non-crystalline In-Ga oxide of metal composition In:Ga = 3:1, O atom (bonded to 2 In and 1 Ga at 1.85 to 2.07 Å), melt-quench model no. 8, without defects by r²SCAN with semicore states (remark: such values missed their lab check; a learned potential made the glass) → quadrupole coupling C_Q of ¹⁷O 4.14 MHz
amorphous phase of In-Ga-Zn-O with 5:1:3 cation stoichiometry, O atom (bonded to 2 In and 2 Zn; 3.22 Å from the defect) at an O vacancy with one H 3.8 Å away (charge -1; as H on metal; the missing O was bonded to 1 Ga and 2 Zn; the metals nearest to the vacant site are In at 1.6 Å, In at 1.8 Å, Zn at 1.9 Å, Zn at 3.5 Å and In at 3.6 Å) by HSE06 on r²SCAN geometries (remark: such values missed their lab check; a learned potential made the glass; it may ionize in a larger cell; metals trap two of the electrons, and in HSE06 such forms are almost never as stable as charge +1) → quadrupole coupling C_Q of ¹⁷O 3.31 MHz
amorphous In-Ga oxide (In:Ga = 1:5), O atom (of a hydroxyl; neighbours Ga at 1.90 Å (which has 4 O), In at 2.27 Å (6 O), In at 2.35 Å (6 O); H at 0.972 Å; 0.97 Å from the defect) at interstitial H (charge +1; as a hydroxyl; nearest metals Ga at 2.3 Å, In at 2.6 Å, Ga at 2.7 Å, In at 2.9 Å and In at 2.9 Å) by LAK on r²SCAN geometries (remark: such values missed their lab check; a learned potential made the glass) → quadrupole coupling C_Q of ¹⁷O -6.83 MHz, field-gradient asymmetry η 0.79
amorphous phase of In-Ga-Zn-O with 2:1:2 cation stoichiometry, O atom (bonded to 4 In; 3.89 Å from the defect) at interstitial H (charge +1; as a hydroxyl; nearest metals In at 2.6 Å, In at 2.7 Å, Ga at 2.7 Å, In at 2.8 Å and In at 3.0 Å) by r2SCAN meta-GGA (remark: such values missed their lab check; a learned potential made the glass) → quadrupole coupling C_Q of ¹⁷O -2.82 MHz, field-gradient asymmetry η 0.74
amorphous InGaZnO4 (cooled at 3 K/ps), O atom (bonded to 1 In and 2 Ga; 2.81 Å from the defect) at an O vacancy holding two H (charge +2; as one H on metal and a hydroxyl; the missing O was bonded to 2 In and 2 Zn; nearest metals In at 2.1 Å, In at 2.1 Å, Zn at 2.2 Å, Zn at 2.5 Å and Ga at 3.4 Å) by LAK on r²SCAN geometries (remark: such values missed their lab check; a learned potential made the glass) → quadrupole coupling C_Q of ¹⁷O 5.25 MHz
amorphous In-Ga-Zn oxide (In:Ga:Zn = 3:1:1), O atom (bonded to 2 In and 1 Zn; 3.18 Å from the defect) at interstitial H (charge +1; as a hydroxyl; nearest metals In at 2.6 Å, In at 2.6 Å, In at 2.6 Å, Ga at 2.7 Å and In at 2.8 Å) by r2SCAN meta-GGA (remark: such values missed their lab check; a learned potential made the glass; includes a lasting rearrangement of the glass) → quadrupole coupling C_Q of ¹⁷O 5.26 MHz, field-gradient asymmetry η 0.52
non-crystalline Ga-Zn oxide of metal composition Ga:Zn = 2:1, O atom (bonded to 2 Ga and 1 Zn; 3.41 Å from the defect) at an O vacancy (charge 0; the missing O was bonded to 3 Ga; nearest metals Ga at 1.4 Å, Ga at 1.9 Å, Ga at 2.7 Å, Zn at 3.2 Å and Ga at 3.5 Å) by r2SCAN meta-GGA (remark: such values missed their lab check; a learned potential made the glass) → quadrupole coupling C_Q of ¹⁷O 5.08 MHz, field-gradient asymmetry η 0.62
non-crystalline Ga-Zn oxide of metal composition Ga:Zn = 1:5, O atom (bonded to 4 Zn at 1.91 to 2.05 Å) (the higher in coupling of 2 such), melt-quench model no. 6, without defects by LAK on r²SCAN geometries (remark: such values missed their lab check; a learned potential made the glass) → quadrupole coupling C_Q of ¹⁷O 3.02 MHz
amorphous phase of In-Ga-Zn-O with 3:2:1 cation stoichiometry, O atom (neighbours Ga at 1.83 Å (which has 4 O), In at 2.08 Å (5 O), In at 2.23 Å (6 O); 2.41 Å from the defect) at an O vacancy holding one H (charge -1; as H on metal; the missing O was bonded to 2 In and 2 Ga; nearest metals Ga at 1.7 Å, Ga at 1.9 Å, In at 2.9 Å, In at 3.4 Å and In at 3.4 Å) by LAK on r²SCAN geometries (remark: such values missed their lab check; a learned potential made the glass; it may ionize in a larger cell; metals trap two of the electrons, and in HSE06 such forms are almost never as stable as charge +1; includes a lasting rearrangement of the glass) → quadrupole coupling C_Q of ¹⁷O 5.20 MHz, field-gradient asymmetry η 0.33
amorphous phase of In-Ga-Zn-O with 1:4:1 cation stoichiometry, O atom (bonded to 1 In and 2 Ga at 1.81 to 2.13 Å), melt-quench model no. 4, without defects by r²SCAN with semicore states (remark: such values missed their lab check; a learned potential made the glass) → quadrupole coupling C_Q of ¹⁷O 6.53 MHz
amorphous phase of In-Ga-Zn-O with 1:3:6 cation stoichiometry, O atom (bonded to 3 Ga at 1.85 to 1.88 Å), melt-quench model no. 8, without defects by r²SCAN with semicore states (remark: such values missed their lab check; a learned potential made the glass) → quadrupole coupling C_Q of ¹⁷O 5.84 MHz
amorphous phase of In-Ga-Zn-O with 2:1:1 cation stoichiometry, O atom (bonded to 3 In and 1 Ga; 2.70 Å from the defect) at an O vacancy (charge +2; the missing O was bonded to 1 In and 2 Ga; nearest metals Ga at 1.7 Å, Ga at 2.2 Å, In at 2.3 Å, Zn at 3.1 Å and In at 3.3 Å) by r2SCAN meta-GGA (remark: such values missed their lab check; a learned potential made the glass; includes a lasting rearrangement of the glass) → quadrupole coupling C_Q of ¹⁷O 4.09 MHz, field-gradient asymmetry η 0.38
amorphous phase of In-Ga-Zn-O with 1:2:1 cation stoichiometry, O atom (bonded to 1 In, 1 Ga and 1 Zn; 2.73 Å from the defect) at an O vacancy holding one H (charge -1; as H on metal; the missing O was bonded to 1 In, 1 Ga and 1 Zn; nearest metals Ga at 1.8 Å, Zn at 2.1 Å, In at 2.6 Å, Zn at 3.0 Å and Ga at 3.2 Å) by LAK on r²SCAN geometries (remark: such values missed their lab check; a learned potential made the glass; it may ionize in a larger cell; metals trap two of the electrons, and in HSE06 such forms are almost never as stable as charge +1) → quadrupole coupling C_Q of ¹⁷O 4.47 MHz
amorphous Ga2O3, O atom (bonded to 3 Ga; 3.33 Å from the defect) at an O vacancy (charge +2; the missing O was bonded to 3 Ga; nearest metals Ga at 1.6 Å, Ga at 2.1 Å, Ga at 2.2 Å, Ga at 3.1 Å and Ga at 3.3 Å) by r2SCAN meta-GGA (remark: such values missed their lab check; a learned potential made the glass; includes a lasting rearrangement of the glass) → quadrupole coupling C_Q of ¹⁷O 6.12 MHz, field-gradient asymmetry η 0.42
amorphous In-Ga-Zn oxide (In:Ga:Zn = 2:3:1), O atom (bonded to 4 Ga; 2.63 Å from the defect) at an O vacancy (charge 0; the missing O was bonded to 1 In, 2 Ga and 1 Zn; nearest metals In at 1.6 Å, Ga at 1.7 Å, Ga at 2.3 Å, Zn at 2.8 Å and Ga at 3.4 Å) by HSE06 on r²SCAN geometries (remark: such values missed their lab check; a learned potential made the glass; the sign means little, as η is near 1) → quadrupole coupling C_Q of ¹⁷O -3.49 MHz
non-crystalline In-Zn oxide of metal composition In:Zn = 1:1, O atom (bonded to 2 In and 2 Zn; 2.72 Å from the defect) at an O vacancy (charge +2; the missing O was bonded to 4 In; nearest metals In at 2.3 Å, In at 2.5 Å, In at 2.7 Å, In at 2.8 Å and Zn at 3.1 Å) by LAK on r²SCAN geometries (remark: such values missed their lab check; a learned potential made the glass; includes a lasting rearrangement of the glass) → quadrupole coupling C_Q of ¹⁷O 1.53 MHz
amorphous Ga-Zn oxide (Ga:Zn = 1:1), O atom (bonded to 1 Ga and 2 Zn; 3.40 Å from the defect) (the higher in coupling of 2 such) at an O vacancy holding one H (charge -1; as H on metal; the missing O was bonded to 1 Ga and 3 Zn; nearest metals Zn at 1.7 Å, Ga at 1.7 Å, Zn at 1.8 Å, Zn at 2.1 Å and Zn at 3.7 Å) by HSE06 on r²SCAN geometries (remark: such values missed their lab check; a learned potential made the glass; it may ionize in a larger cell; metals trap two of the electrons) → quadrupole coupling C_Q of ¹⁷O 5.21 MHz
non-crystalline Ga-Zn oxide of metal composition Ga:Zn = 5:1, O atom (bonded to 2 Ga and 1 Zn; 3.36 Å from the defect) at interstitial H (charge -1; as a hydroxyl; nearest metals Ga at 2.4 Å, Ga at 2.6 Å, Ga at 2.7 Å, Zn at 3.0 Å and Ga at 3.2 Å) by r2SCAN meta-GGA (remark: such values missed their lab check; a learned potential made the glass; metals trap two of the electrons; the sign means little, as η is near 1) → quadrupole coupling C_Q of ¹⁷O -4.11 MHz, field-gradient asymmetry η 0.96
non-crystalline In-Ga oxide of metal composition In:Ga = 1:2, O atom (bonded to 1 In and 2 Ga; 3.91 Å from the defect) at interstitial H (charge -1; as a hydroxyl; nearest metals Ga at 2.5 Å, Ga at 2.6 Å, In at 2.6 Å, Ga at 2.8 Å and In at 2.8 Å) by LAK on r²SCAN geometries (remark: such values missed their lab check; a learned potential made the glass; metals trap two of the electrons, and in HSE06 such forms are almost never as stable as charge +1; includes a lasting rearrangement of the glass) → quadrupole coupling C_Q of ¹⁷O 4.33 MHz
amorphous In-Zn oxide (In:Zn = 1:3), O atom (bonded to 1 In and 3 Zn; 2.87 Å from the defect) at an O vacancy with one H 3.4 Å away (charge -1; as H on metal; the missing O was bonded to 3 In and 1 Zn; the metals nearest to the vacant site are In at 1.7 Å, Zn at 2.0 Å, Zn at 2.2 Å, Zn at 2.7 Å and Zn at 3.0 Å) by LAK on r²SCAN geometries (remark: such values missed their lab check; a learned potential made the glass; it may ionize in a larger cell; metals trap two of the electrons, and in HSE06 such forms are almost never as stable as charge +1) → quadrupole coupling C_Q of ¹⁷O 0.82 MHz
non-crystalline In-Zn oxide of metal composition In:Zn = 2:1, O atom (bonded to 3 In and 1 Zn; 2.97 Å from the defect) at two interstitial H from a split H2 (charge 0; as one H on metal and a hydroxyl; the metals nearest to either H are Zn at 1.8 Å, In at 2.0 Å, Zn at 2.5 Å, In at 2.6 Å and In at 2.6 Å) by LAK on r²SCAN geometries (remark: such values missed their lab check; a learned potential made the glass) → quadrupole coupling C_Q of ¹⁷O -2.14 MHz
amorphous phase of In-Ga-Zn-O with 10:1:1 cation stoichiometry, O atom (bonded to 4 In; 3.54 Å from the defect) at an O vacancy holding two H (charge +2; as one H on metal and a hydroxyl; the missing O was bonded to 2 In and 1 Ga; nearest metals Ga at 1.8 Å, In at 2.0 Å, In at 2.3 Å, In at 3.2 Å and In at 3.5 Å) by LAK on r²SCAN geometries (remark: such values missed their lab check; a learned potential made the glass) → quadrupole coupling C_Q of ¹⁷O 2.29 MHz
non-crystalline In-Zn oxide of metal composition In:Zn = 1:2, O atom (bonded to 1 In and 3 Zn; 3.52 Å from the defect) at an O vacancy (charge 0; the missing O was bonded to 2 In and 2 Zn; nearest metals Zn at 1.5 Å, Zn at 1.6 Å, In at 2.3 Å, In at 2.6 Å and Zn at 2.9 Å) by r2SCAN meta-GGA (remark: such values missed their lab check; a learned potential made the glass) → quadrupole coupling C_Q of ¹⁷O 3.60 MHz, field-gradient asymmetry η 0.50
amorphous Ga-Zn oxide (Ga:Zn = 1:2), O atom (bonded to 1 Ga and 3 Zn; 3.04 Å from the defect) at an O vacancy holding two H (charge 0; as two H on metals; the missing O was bonded to 2 Ga and 1 Zn; nearest metals Zn at 1.7 Å, Ga at 2.3 Å, Ga at 2.3 Å, Zn at 3.4 Å and Ga at 3.4 Å) by LAK on r²SCAN geometries (remark: such values missed their lab check; a learned potential made the glass) → quadrupole coupling C_Q of ¹⁷O -2.83 MHz
amorphous phase of In-Ga-Zn-O with 2:1:3 cation stoichiometry, O atom (bonded to 1 In, 1 Ga and 2 Zn; 2.90 Å from the defect) at interstitial H (charge -1; as H on metal; nearest metals Zn at 1.6 Å, Zn at 1.7 Å, Ga at 2.5 Å, Zn at 2.5 Å and Ga at 3.0 Å) by HSE06 on r²SCAN geometries (remark: such values missed their lab check; a learned potential made the glass; usually not the lowest form at this charge) → quadrupole coupling C_Q of ¹⁷O -3.01 MHz
non-crystalline In-Ga oxide of metal composition In:Ga = 2:1, O atom (bonded to 2 In and 1 Ga; 3.21 Å from the defect) at an O vacancy (charge 0; the missing O was bonded to 4 In; nearest metals In at 1.8 Å, In at 2.1 Å, In at 2.3 Å, In at 2.7 Å and Ga at 3.7 Å) by LAK on r²SCAN geometries (remark: such values missed their lab check; a learned potential made the glass) → quadrupole coupling C_Q of ¹⁷O 4.55 MHz
amorphous In-Ga-Zn oxide (In:Ga:Zn = 1:1:2), O atom (bonded to 2 In and 1 Ga; 2.69 Å from the defect) at an O vacancy holding one H (charge +1; as H on metal; the missing O was bonded to 2 In and 2 Zn; nearest metals Zn at 1.7 Å, In at 2.2 Å, In at 2.5 Å, Zn at 2.7 Å and Ga at 3.2 Å) by HSE06 on r²SCAN geometries (remark: such values missed their lab check; a learned potential made the glass) → quadrupole coupling C_Q of ¹⁷O 5.11 MHz
amorphous In2O3, O atom (bonded to 4 In; 3.28 Å from the defect) at an O vacancy (charge +2; the missing O was bonded to 4 In; nearest metals In at 2.3 Å, In at 2.5 Å, In at 2.5 Å, In at 2.7 Å and In at 3.7 Å) by LAK on r²SCAN geometries (remark: such values missed their lab check; a learned potential made the glass; the sign means little, as η is near 1) → quadrupole coupling C_Q of ¹⁷O -2.98 MHz
amorphous In-Ga-Zn oxide (In:Ga:Zn = 5:1:6), O atom (bonded to 4 Zn; 3.54 Å from the defect) at an O vacancy (charge +2; the missing O was bonded to 1 In and 2 Zn; nearest metals In at 2.2 Å, Zn at 2.7 Å, Zn at 2.8 Å, Zn at 2.8 Å and Zn at 3.0 Å) by LAK on r²SCAN geometries (remark: such values missed their lab check; a learned potential made the glass; includes a lasting rearrangement of the glass) → quadrupole coupling C_Q of ¹⁷O -1.70 MHz
non-crystalline In-Zn oxide of metal composition In:Zn = 1:5, O atom (of a hydroxyl; neighbours Zn at 1.97 Å (which has 4 O), Zn at 2.13 Å (4 O), In at 2.30 Å (5 O); H at 1.006 Å; 1.01 Å from the defect) at interstitial H (charge -1; as a hydroxyl; nearest metals Zn at 2.3 Å, Zn at 2.3 Å, Zn at 2.5 Å, Zn at 2.5 Å and In at 2.6 Å) by HSE06 on r²SCAN geometries (remark: such values missed their lab check; a learned potential made the glass; it may ionize in a larger cell; metals trap two of the electrons, and in HSE06 such forms are almost never as stable as charge +1) → quadrupole coupling C_Q of ¹⁷O -3.46 MHz, field-gradient asymmetry η 0.33
amorphous phase of In-Ga-Zn-O with 3:1:2 cation stoichiometry, O atom (bonded to 2 In and 2 Zn; to 1 In and 3 Zn without the defect; 2.88 Å from the defect) at an O vacancy (charge +2; the missing O was bonded to 2 In, 1 Ga and 1 Zn; nearest metals In at 1.9 Å, Ga at 2.0 Å, In at 2.6 Å, In at 2.9 Å and Zn at 3.2 Å) by LAK on r²SCAN geometries (remark: such values missed their lab check; a learned potential made the glass; includes a lasting rearrangement of the glass) → quadrupole coupling C_Q of ¹⁷O -1.79 MHz